DFT results

| Formula | Space group | Theory | Result |
|---|---|---|---|
| Nb2Pd8Pt | C2/m | r²SCAN | imaginary part of the interband dielectric function at 0.5 eV 77; imaginary part of the interband dielectric function at 0.75 eV 50; imaginary part of the interband dielectric function at 1 eV 48; imaginary part of the interband dielectric function at 1.25 eV 42; imaginary part of the interband dielectric function at 1.5 eV 40; imaginary part of the interband dielectric function at 2 eV 35 |
| GaNiPt | P6₃/mmc | r²SCAN | imaginary part of the interband dielectric function at 3 eV 9.0; imaginary part of the interband dielectric function at 5 eV 7.5 |
| AgBaSe₄Te₂ | I-42m | r2SCAN+rVV10 | imaginary part of the interband dielectric function at 0.5 eV 61; imaginary part of the interband dielectric function at 0.75 eV 32; imaginary part of the interband dielectric function at 1 eV 15; imaginary part of the interband dielectric function at 1.25 eV 9.9; imaginary part of the interband dielectric function at 1.5 eV 6.8; imaginary part of the interband dielectric function at 2 eV 5.7 |
| GaMg₃Pt₁₂ | P4/mmm | r²SCAN | imaginary part of the interband dielectric function at 0.5 eV 69; imaginary part of the interband dielectric function at 0.75 eV 49; imaginary part of the interband dielectric function at 1 eV 36; imaginary part of the interband dielectric function at 1.25 eV 35; imaginary part of the interband dielectric function at 1.5 eV 31; imaginary part of the interband dielectric function at 2 eV 29 |
| Co | P6/mmm | r²SCAN | imaginary part of the interband dielectric function at 0.5 eV 27; imaginary part of the interband dielectric function at 0.75 eV 39; imaginary part of the interband dielectric function at 1 eV 37; imaginary part of the interband dielectric function at 1.25 eV 39; imaginary part of the interband dielectric function at 1.5 eV 45; imaginary part of the interband dielectric function at 2 eV 28 |
| HoPdZn | P-62m | r²SCAN | imaginary part of the interband dielectric function at 0.5 eV 113; imaginary part of the interband dielectric function at 0.75 eV 72; imaginary part of the interband dielectric function at 1 eV 35; imaginary part of the interband dielectric function at 1.25 eV 27; imaginary part of the interband dielectric function at 1.5 eV 18; imaginary part of the interband dielectric function at 2 eV 11 |
| Ca₂Pd₃Sb₂ | C2/m | r²SCAN | imaginary part of the interband dielectric function at 0.5 eV 26; imaginary part of the interband dielectric function at 0.75 eV 33; imaginary part of the interband dielectric function at 1 eV 28; imaginary part of the interband dielectric function at 1.25 eV 17; imaginary part of the interband dielectric function at 1.5 eV 13; imaginary part of the interband dielectric function at 2 eV 12 |
| Mg4RuGa5 | I4mm | r²SCAN | imaginary part of the interband dielectric function at 3 eV 17; imaginary part of the interband dielectric function at 5 eV 4.3 |
| CoGa₂Rh | Fm-3m | r²SCAN | imaginary part of the interband dielectric function at 3 eV 10; imaginary part of the interband dielectric function at 5 eV 7.1 |
| Ca2Rh2Ge | Fdd2 | r²SCAN | imaginary part of the interband dielectric function at 3 eV 11; imaginary part of the interband dielectric function at 5 eV 5.8 |
| LaMg₄Sr₃ | P4/mmm | r²SCAN | imaginary part of the interband dielectric function at 0.5 eV 84; imaginary part of the interband dielectric function at 0.75 eV 43; imaginary part of the interband dielectric function at 1 eV 20; imaginary part of the interband dielectric function at 1.25 eV 15; imaginary part of the interband dielectric function at 1.5 eV 15; imaginary part of the interband dielectric function at 2 eV 11 |
| NbPt12In3 | P4/mmm | r²SCAN | imaginary part of the interband dielectric function at 0.5 eV 34; imaginary part of the interband dielectric function at 0.75 eV 37; imaginary part of the interband dielectric function at 1 eV 36; imaginary part of the interband dielectric function at 1.25 eV 42; imaginary part of the interband dielectric function at 1.5 eV 43; imaginary part of the interband dielectric function at 2 eV 42 |
| Sr2AgSn | Fm-3m | r²SCAN | imaginary part of the interband dielectric function at 3 eV 8.4; imaginary part of the interband dielectric function at 5 eV 4.3 |
| CoGaRuZn | I-4m2 | r²SCAN | imaginary part of the interband dielectric function at 3 eV 11; imaginary part of the interband dielectric function at 5 eV 7.2 |
| In₃Mg₁₂Zn | P4/mmm | r²SCAN | imaginary part of the interband dielectric function at 3 eV 5.5; imaginary part of the interband dielectric function at 5 eV 0.96 |
| Hf₂MgPt₂ | P4/mbm | r²SCAN | imaginary part of the interband dielectric function at 0.5 eV 70; imaginary part of the interband dielectric function at 0.75 eV 65; imaginary part of the interband dielectric function at 1 eV 35; imaginary part of the interband dielectric function at 1.25 eV 29; imaginary part of the interband dielectric function at 1.5 eV 22; imaginary part of the interband dielectric function at 2 eV 15 |
| Al₃SiSr₂ | R-3m | r²SCAN | imaginary part of the interband dielectric function at 0.5 eV 43; imaginary part of the interband dielectric function at 0.75 eV 41; imaginary part of the interband dielectric function at 1 eV 41; imaginary part of the interband dielectric function at 1.25 eV 34; imaginary part of the interband dielectric function at 1.5 eV 33; imaginary part of the interband dielectric function at 2 eV 21 |
| GaPt₂Sr₂ | C2/c | r²SCAN | imaginary part of the interband dielectric function at 3 eV 7.9; imaginary part of the interband dielectric function at 5 eV 6.2 |
| Cr₂Ni₉Sb | P4/mmm | r²SCAN | imaginary part of the interband dielectric function at 3 eV 15; imaginary part of the interband dielectric function at 5 eV 6.5 |
| CuIrTiZn | F-43m | r²SCAN | imaginary part of the interband dielectric function at 0.5 eV 49; imaginary part of the interband dielectric function at 0.75 eV 31; imaginary part of the interband dielectric function at 1 eV 27; imaginary part of the interband dielectric function at 1.25 eV 10; imaginary part of the interband dielectric function at 1.5 eV 17; imaginary part of the interband dielectric function at 2 eV 24 |
| hexagonal epsilon-NNb | - | r²SCAN | imaginary part of the interband dielectric function at 3 eV 16; imaginary part of the interband dielectric function at 5 eV 9.2 |
| Ni3Sn-type Al₃La | P6₃/mmc | r²SCAN | imaginary part of the interband dielectric function at 3 eV 14; imaginary part of the interband dielectric function at 5 eV 9.5 |
| IrGa | C2/m | r²SCAN | imaginary part of the interband dielectric function at 0.5 eV 44; imaginary part of the interband dielectric function at 0.75 eV 32; imaginary part of the interband dielectric function at 1 eV 20; imaginary part of the interband dielectric function at 1.25 eV 15; imaginary part of the interband dielectric function at 1.5 eV 16; imaginary part of the interband dielectric function at 2 eV 19 |
| Au₆CuIn₂ | P4₂/mnm | r²SCAN | imaginary part of the interband dielectric function at 3 eV 7.0; imaginary part of the interband dielectric function at 5 eV 4.8 |
| GaPt₆Zn | P4/mmm | r²SCAN | imaginary part of the interband dielectric function at 0.5 eV 39; imaginary part of the interband dielectric function at 0.75 eV 31; imaginary part of the interband dielectric function at 1 eV 31; imaginary part of the interband dielectric function at 1.25 eV 27; imaginary part of the interband dielectric function at 1.5 eV 24; imaginary part of the interband dielectric function at 2 eV 32 |
| Ga₂Ni₄SrY₂ | C2/m | r²SCAN | imaginary part of the interband dielectric function at 0.5 eV 76; imaginary part of the interband dielectric function at 0.75 eV 49; imaginary part of the interband dielectric function at 1 eV 37; imaginary part of the interband dielectric function at 1.25 eV 24; imaginary part of the interband dielectric function at 1.5 eV 19; imaginary part of the interband dielectric function at 2 eV 14 |
| Sc3Hf2TaN6 | C2/m | r²SCAN | imaginary part of the interband dielectric function at 0.5 eV 79; imaginary part of the interband dielectric function at 0.75 eV 36; imaginary part of the interband dielectric function at 1 eV 26; imaginary part of the interband dielectric function at 1.25 eV 10; imaginary part of the interband dielectric function at 1.5 eV 5.3; imaginary part of the interband dielectric function at 2 eV 1.9 |
| ZrIr5Al4 | P4/mmm | r²SCAN | imaginary part of the interband dielectric function at 3 eV 13; imaginary part of the interband dielectric function at 5 eV 11 |
| MgAg5Ga | P4/mmm | r²SCAN | imaginary part of the interband dielectric function at 3 eV 3.9; imaginary part of the interband dielectric function at 5 eV 3.4 |
| LiLaMg2Ge2 | P-3m1 | r²SCAN | imaginary part of the interband dielectric function at 3 eV 16; imaginary part of the interband dielectric function at 5 eV 10 |
| BiIn₅Mg₆ | Immm | r²SCAN | imaginary part of the interband dielectric function at 0.5 eV 119; imaginary part of the interband dielectric function at 0.75 eV 59; imaginary part of the interband dielectric function at 1 eV 47; imaginary part of the interband dielectric function at 1.25 eV 23; imaginary part of the interband dielectric function at 1.5 eV 19; imaginary part of the interband dielectric function at 2 eV 19 |
| Gd₇Pd₃ | P6₃mc | r²SCAN | imaginary part of the interband dielectric function at 0.5 eV 70; imaginary part of the interband dielectric function at 0.75 eV 45; imaginary part of the interband dielectric function at 1 eV 34; imaginary part of the interband dielectric function at 1.25 eV 28; imaginary part of the interband dielectric function at 1.5 eV 24; imaginary part of the interband dielectric function at 2 eV 14 |